Relaxed structures from a DFT study of SiH3SiHSiH3 adsorbed on Si-terminated Mo3Si(110) precovered with 14.8 F per nm²

They can include metastable forms and reference structures, such as a clean host or a free molecule. Learned potentials proposed many of the starting structures, and made any amorphous part.

A slab (F20H7Mo48Si27), relaxed in rev-vdW-DF2 with the first 32 atoms held:
102
Lattice="11.9807 0 0 -3.9936 11.2955 0 0 0 25" pbc="T T F"
Si 5.99 0 6
Si 9.984 1.412 6
Si 1.997 2.824 6
Si 5.99 4.236 6
Si -1.997 5.648 6
Si 1.997 7.06 6
Si 5.99 8.472 6
Si -1.997 9.884 6
Mo 0.499 0.706 6.865
Mo 3.494 0.706 6.865
Mo -0.499 3.53 6.865
Mo 8.486 3.53 6.865
Mo 4.493 6.354 6.865
Mo 7.488 6.354 6.865
Mo 0.499 9.178 6.865
Mo 3.494 9.178 6.865
Mo 7.987 0.706 7.729
Mo 5.99 2.118 7.729
Mo 3.994 3.53 7.729
Mo 1.997 4.942 7.729
Mo 0 6.354 7.729
Mo -1.997 7.766 7.729
Mo 7.987 9.178 7.729
Mo 5.99 10.589 7.729
Mo 1.498 2.118 8.594
Mo 10.483 2.118 8.594
Mo 6.489 4.942 8.594
Mo 9.485 4.942 8.594
Mo 2.496 7.766 8.594
Mo 5.491 7.766 8.594
Mo -1.498 10.589 8.594
Mo 1.498 10.589 8.594
Si 4.006 1.433 9.408
Si 8.005 2.82 9.443
Si -0.004 4.256 9.433
Si 3.989 5.63 9.405
Si 7.991 7.076 9.438
Si 0.005 8.466 9.424
Si 3.988 9.901 9.404
Si -3.98 11.285 9.442
Mo 6.532 9.229 10.286
Mo 9.465 0.65 10.393
Mo 6.529 0.78 10.375
Mo 5.469 3.476 10.396
Mo 2.549 3.588 10.384
Mo 1.469 6.283 10.379
Mo -1.462 6.436 10.366
Mo -2.561 9.126 10.359
Mo 0.018 2.12 11.03
Mo 4.004 7.754 11.044
Mo -0.005 10.592 11.049
Mo 1.983 0.76 11.131
Mo 8.005 4.966 11.062
Mo 6.012 6.328 11.14
Mo 10.009 3.548 11.212
Mo 1.994 9.184 11.167
Mo 4.452 10.38 11.938
Mo 4.459 1.867 11.962
Mo 7.522 2.304 11.994
Mo 0.525 4.727 11.994
Mo 3.565 5.166 11.958
Mo -0.48 7.981 11.99
Mo 8.353 7.751 12.137
Mo 7.535 10.514 12.087
Si 5.874 8.406 12.75
Si -1.888 10.071 12.823
Si 9.947 5.079 13.206
Si 2.141 7.67 13.219
Si 2.003 10.688 13.224
Si 1.913 1.971 13.336
Si 10.195 2.138 13.308
Si 6.127 5.086 13.35
F -2.04 6.792 13.491
F 5.862 1.093 13.555
F 2.263 5.984 13.584
F 10.677 0.556 13.668
F 6.636 3.523 13.71
F 1.559 3.585 13.67
F 8.622 1.864 13.885
F 3.503 2.15 13.939
F 4.533 4.755 13.892
F -0.465 5.119 13.907
F 0.557 7.654 13.895
F 3.607 10.724 13.909
H 7.898 7.761 14.025
F -1.232 10.614 14.245
F 5.507 8.123 14.32
F 9.098 4.756 14.53
F 2.916 8.113 14.549
Si 8.298 9.22 14.455
F 1.207 1.36 14.639
F 1.273 10.256 14.581
F 10.828 2.735 14.659
F 6.652 5.788 14.688
H 5.39 10.495 15.542
H -0.735 8.246 15.712
Si 6.734 10.105 16.023
Si -2.104 8.608 16.142
H 7.47 11.273 16.585
H 9.208 7.441 16.793
H 6.657 9.012 17.037
H -2.084 9.767 17.081

A slab (F20H7Mo48Si27), relaxed in rev-vdW-DF2 with the first 32 atoms held:
102
Lattice="11.9807 0 0 -3.9936 11.2955 0 0 0 25" pbc="T T F"
Si 5.99 0 6
Si 9.984 1.412 6
Si 1.997 2.824 6
Si 5.99 4.236 6
Si -1.997 5.648 6
Si 1.997 7.06 6
Si 5.99 8.472 6
Si -1.997 9.884 6
Mo 0.499 0.706 6.865
Mo 3.494 0.706 6.865
Mo -0.499 3.53 6.865
Mo 8.486 3.53 6.865
Mo 4.493 6.354 6.865
Mo 7.488 6.354 6.865
Mo 0.499 9.178 6.865
Mo 3.494 9.178 6.865
Mo 7.987 0.706 7.729
Mo 5.99 2.118 7.729
Mo 3.994 3.53 7.729
Mo 1.997 4.942 7.729
Mo 0 6.354 7.729
Mo -1.997 7.766 7.729
Mo 7.987 9.178 7.729
Mo 5.99 10.589 7.729
Mo 1.498 2.118 8.594
Mo 10.483 2.118 8.594
Mo 6.489 4.942 8.594
Mo 9.485 4.942 8.594
Mo 2.496 7.766 8.594
Mo 5.491 7.766 8.594
Mo -1.498 10.589 8.594
Mo 1.498 10.589 8.594
Si 4.007 1.43 9.408
Si 7.973 2.813 9.426
Si 0.012 4.246 9.407
Si 4.013 5.619 9.44
Si 7.997 7.087 9.408
Si -0.007 8.467 9.421
Si 4.003 9.909 9.419
Si 7.971 11.285 9.413
Mo 9.442 0.656 10.406
Mo 6.563 0.764 10.423
Mo 5.44 3.453 10.406
Mo 2.526 3.589 10.354
Mo 1.463 6.305 10.378
Mo -1.45 6.43 10.378
Mo -2.521 9.13 10.391
Mo 6.538 9.248 10.394
Mo 8.004 4.972 11.042
Mo 3.996 7.772 11.037
Mo 2.008 0.687 11.098
Mo -0.008 2.109 11.09
Mo 9.987 3.565 11.113
Mo 2 9.157 11.119
Mo 0.035 10.599 11.057
Mo 6.002 6.423 11.156
Mo 4.351 1.886 12.013
Mo 7.649 2.307 12.011
Mo 0.406 4.771 11.967
Mo 3.512 5.116 11.991
Mo 8.44 7.548 11.968
Mo -0.431 7.946 11.994
Mo 4.397 10.384 11.992
Mo 7.583 10.799 11.976
Si 5.97 4.392 12.698
Si 1.937 2.772 12.767
Si 1.696 10.905 13.144
Si 10.353 1.882 13.164
Si 9.854 5.065 13.204
Si 2.208 7.696 13.228
Si -1.777 10.628 13.234
Si 5.886 7.68 13.341
F -2.26 6.737 13.611
F 10.461 0.245 13.715
F 2.455 6.043 13.665
F -1.328 9.073 13.706
F 5.361 9.242 13.71
F 5.344 1.205 13.805
F 8.759 1.863 13.814
F 6.779 3.43 13.82
F 4.706 4.603 13.841
F -3.35 10.329 13.839
F 3.292 11.022 13.787
F -0.525 5.099 13.901
F 0.636 7.534 13.878
F 7.475 7.996 13.896
F 1.088 10.162 14.438
F 2.754 0.095 14.546
F 11.045 2.506 14.486
F 9.087 4.567 14.522
F 2.952 8.271 14.526
F 5.384 6.959 14.679
Si 2.3 2.943 15.175
H 3.718 2.479 15.31
H 0.286 0.409 15.922
H 0.934 5.726 16.131
H 3.387 5.84 16.211
Si 2.193 4.971 16.38
Si 0.946 1.577 16.555
H -0.074 2.461 17.189
H 1.903 1.107 17.603
H 2.163 4.451 17.785

A slab (F20H7Mo48Si27), relaxed in rev-vdW-DF2 with the first 32 atoms held:
102
Lattice="11.9807 0 0 -3.9936 11.2955 0 0 0 25" pbc="T T F"
Si 5.99 0 6
Si 9.984 1.412 6
Si 1.997 2.824 6
Si 5.99 4.236 6
Si -1.997 5.648 6
Si 1.997 7.06 6
Si 5.99 8.472 6
Si -1.997 9.884 6
Mo 0.499 0.706 6.865
Mo 3.494 0.706 6.865
Mo -0.499 3.53 6.865
Mo 8.486 3.53 6.865
Mo 4.493 6.354 6.865
Mo 7.488 6.354 6.865
Mo 0.499 9.178 6.865
Mo 3.494 9.178 6.865
Mo 7.987 0.706 7.729
Mo 5.99 2.118 7.729
Mo 3.994 3.53 7.729
Mo 1.997 4.942 7.729
Mo 0 6.354 7.729
Mo -1.997 7.766 7.729
Mo 7.987 9.178 7.729
Mo 5.99 10.589 7.729
Mo 1.498 2.118 8.594
Mo 10.483 2.118 8.594
Mo 6.489 4.942 8.594
Mo 9.485 4.942 8.594
Mo 2.496 7.766 8.594
Mo 5.491 7.766 8.594
Mo -1.498 10.589 8.594
Mo 1.498 10.589 8.594
Si 11.957 0.006 9.419
Si 4.002 1.416 9.423
Si 7.981 2.814 9.406
Si -0.004 4.248 9.419
Si 3.972 5.635 9.415
Si -0.009 8.46 9.426
Si 4.019 9.872 9.431
Si 7.998 7.03 9.461
Mo -2.534 9.098 10.305
Mo 6.494 0.75 10.388
Mo 9.406 0.654 10.381
Mo 5.488 3.472 10.359
Mo 2.545 3.562 10.371
Mo 1.462 6.261 10.398
Mo -1.421 6.438 10.388
Mo 6.548 9.222 10.401
Mo 2.011 0.682 11.029
Mo 1.993 9.165 11.032
Mo 9.973 3.51 11.056
Mo 5.965 6.308 11.056
Mo 0.012 10.559 11.146
Mo 0.009 2.132 11.168
Mo 7.949 4.937 11.2
Mo 3.951 7.732 11.152
Mo 7.616 2.263 11.949
Mo 4.376 2.057 12.004
Mo 0.431 4.736 11.986
Mo 3.772 4.924 12
Mo 4.29 10.495 12.014
Mo 7.636 10.757 11.959
Mo 8.569 7.75 12.17
Mo -0.443 7.967 12.182
Si 9.905 5.655 12.666
Si 5.889 8.435 12.707
Si -2.049 9.986 12.76
Si 10.198 1.656 13.051
Si 2.795 7.33 13.318
Si 1.161 2.284 13.427
F 4.347 3.588 13.438
Si 1.165 10.798 13.371
F 8.602 0.992 13.53
Si 7.214 4.678 13.598
F 1.132 7.024 13.571
F 2.72 1.794 13.657
F 2.812 10.649 13.681
F 10.846 0.246 13.841
F 1.396 3.927 13.817
F -0.972 4.984 13.791
F 5.225 9.518 13.84
F 5.124 1.086 13.922
F 6.867 7.74 13.886
F 6.982 3.04 13.954
F 3.22 5.83 13.959
H -0.709 8.313 14.075
F 5.924 5.347 14.282
F -1.887 10.559 14.297
F 10.18 2.602 14.36
Si -2.029 7.573 14.526
F 3.03 8.183 14.654
F 0.691 10.033 14.7
F 8.304 4.98 14.767
F 0.633 1.807 14.858
H 7.703 9.854 15.417
H 0.447 5.987 15.925
Si 8.667 8.904 16.021
Si -0.991 6.227 16.227
H -1.714 4.958 16.499
H 7.945 7.841 16.789
H -2.336 9.588 16.912
H -1.09 7.125 17.42

A slab (F20Mo48Si24), relaxed in rev-vdW-DF2 with the first 32 atoms held:
92
Lattice="11.9807 0 0 -3.9936 11.2955 0 0 0 25" pbc="T T F"
Si 5.99 0 6
Si 9.984 1.412 6
Si 1.997 2.824 6
Si 5.99 4.236 6
Si -1.997 5.648 6
Si 1.997 7.06 6
Si 5.99 8.472 6
Si -1.997 9.884 6
Mo 0.499 0.706 6.865
Mo 3.494 0.706 6.865
Mo -0.499 3.53 6.865
Mo 8.486 3.53 6.865
Mo 4.493 6.354 6.865
Mo 7.488 6.354 6.865
Mo 0.499 9.178 6.865
Mo 3.494 9.178 6.865
Mo 7.987 0.706 7.729
Mo 5.99 2.118 7.729
Mo 3.994 3.53 7.729
Mo 1.997 4.942 7.729
Mo 0 6.354 7.729
Mo -1.997 7.766 7.729
Mo 7.987 9.178 7.729
Mo 5.99 10.589 7.729
Mo 1.498 2.118 8.594
Mo 10.483 2.118 8.594
Mo 6.489 4.942 8.594
Mo 9.485 4.942 8.594
Mo 2.496 7.766 8.594
Mo 5.491 7.766 8.594
Mo -1.498 10.589 8.594
Mo 1.498 10.589 8.594
Si 0.007 0.006 9.449
Si 4 1.428 9.422
Si 7.963 2.827 9.431
Si 0.024 4.233 9.43
Si 3.987 5.632 9.421
Si 7.98 7.054 9.449
Si 0.015 8.453 9.409
Si 3.978 9.902 9.409
Mo -2.536 9.132 10.278
Mo 6.53 9.224 10.278
Mo 9.438 0.647 10.394
Mo 6.518 0.768 10.371
Mo 5.458 3.485 10.399
Mo 2.53 3.576 10.399
Mo 1.469 6.292 10.372
Mo -1.451 6.413 10.394
Mo 9.984 3.531 11.024
Mo -0.078 2.088 11.125
Mo 8.066 4.972 11.126
Mo 4.025 7.769 11.071
Mo -0.031 10.586 11.072
Mo 1.976 0.727 11.174
Mo 6.012 6.332 11.174
Mo 1.997 9.177 11.177
Mo 4.46 1.891 11.968
Mo 7.512 2.242 11.987
Mo 0.474 4.816 11.987
Mo 3.528 5.169 11.968
Mo 8.428 7.832 12.028
Mo -0.459 7.986 11.962
Mo 4.452 10.369 11.962
Mo 7.546 10.525 12.028
Si 6.004 8.43 12.828
Si -2.012 9.926 12.829
Si 2.025 7.664 13.225
Si 1.97 10.692 13.223
Si 10.55 1.756 13.295
Si 9.419 5.305 13.296
Si 1.921 1.976 13.367
Si 6.068 5.085 13.367
F 5.899 1.108 13.543
F 2.091 5.953 13.546
F 8.89 1.73 13.674
F 1.425 3.549 13.702
F 6.566 3.513 13.703
F -0.901 5.333 13.676
F 10.838 0.225 13.946
F 3.524 2.263 13.912
F 4.465 4.798 13.913
F 9.131 6.836 13.946
F 0.447 7.677 13.938
F 3.546 10.678 13.939
F 5.723 8.318 14.419
F -1.73 10.036 14.419
F 2.876 8.048 14.524
F 1.117 10.311 14.522
F 11.001 2.637 14.552
F 8.969 4.425 14.553
F 1.381 1.274 14.693
F 6.609 5.79 14.692
